Q: What does HSE06-D3(BJ)//r2SCAN+rVV10 give for the etch step (*O)3Si(CH3) + HF(g) + H2O(g) → (*O)2SiF(CH3) + *OH + H2O(g) (HF breaking the Si-O back bond, with H2O as the proton's relay) on α-cristobalite SiO$_2$(101) at a single-silanol coverage of 4.9 groups/nm² (supercell cross-section 1.63 nm²)?
A: The theoretical gap between the highest occupied and lowest unoccupied levels of the thin slab before reaction, including surface states is 7.57 eV, the E$_{HOMO}$ (slab, before reaction, vs. vacuum) is -8.83 eV, the vacuum-referenced lowest unoccupied eigenvalue of the slab prior to the step is -1.27 eV, the theoretical HOMO–LUMO gap of the thin slab after the step (including surface states, any gaseous product removed) is 7.30 eV, the vacuum-referenced energy of the slab's highest occupied state after reaction and desorption of any volatile product is -8.56 eV and the position of the slab's lowest empty electronic level after the step and loss of any gaseous product (vacuum level set to zero) is -1.26 eV.

Q: What does HSE06-D3(BJ)//r2SCAN+rVV10 give for the etch step (*Si)2(*SiCl)SiCl + H2O(g) → (*Si)2(*SiCl)Si(OH) + HCl(g) (H2O replacing Cl) on (100) silicon with a 2×1 dimer reconstruction and every dimer atom singly Cl-terminated (supercell cross-section 1.18 nm²) (remark: its k-points omit Γ, so the gap may be too wide)?
A: The theoretical gap between the highest occupied and lowest unoccupied levels of the thin slab before reaction, including surface states is 1.96 eV, the E$_{HOMO}$ (slab, before reaction, vs. vacuum) is -6.54 eV, the vacuum-referenced lowest unoccupied eigenvalue of the slab prior to the step is -4.58 eV, the theoretical E$_{gap}$ (thin slab, incl. surface states, TS) is 1.95 eV, the theoretical HOMO–LUMO gap of the thin slab after the step (including surface states, any gaseous product removed) is 1.94 eV and the vacuum-referenced energy of the slab's highest occupied state after reaction and desorption of any volatile product is -6.34 eV.

Task: estimate the HSE06-D3(BJ)//r2SCAN+rVV10 result for the etch step (*N)2(*NH)SiF + HCl(g) + NH3(g) → (*N)2SiClF···*NH2 + NH3(g) (HCl adding across the Si-N back bond (to *NH), with NH3 as the proton's relay) on β-Si3N4(0001) with 6.0 NH2 and 6.0 NH per nm² (1.50 nm² cell).
Answer: theoretical gap between the highest occupied and lowest unoccupied levels of the thin slab before reaction, including surface states 4.30 eV, E$_{HOMO}$ (slab, before reaction, vs. vacuum) -5.05 eV, vacuum-referenced lowest unoccupied eigenvalue of the slab prior to the step -0.74 eV, theoretical HOMO–LUMO gap of the thin slab after the step (including surface states, any gaseous product removed) 4.43 eV, vacuum-referenced energy of the slab's highest occupied state after reaction and desorption of any volatile product -5.24 eV and position of the slab's lowest empty electronic level after the step and loss of any gaseous product (vacuum level set to zero) -0.80 eV